DFT results

We ran r2SCAN+U on O4TaTi [Pc] (remark: the magnetic order is undecided) and found that its largest local moment is 0.69 Bohr magnetons, its magnetization is 0.17 T and its lowest energy among non-FM spin configurations, referenced to FM is 0.0 meV per magnetic atom.
When BO4P [P61] is calculated with evGW0 from r2SCAN, the minimum direct band gap (evGW0) is 11.02 eV.
We ran r2SCAN+U on AgCuFeNaO4 [P3m1] and found that its magnetic moment is 0.4 Bohr magnetons per atom.
We ran r2SCAN+rVV10 on I6K2Te [P21/c] and found that its magnetic moment is 0.0 Bohr magnetons per atom.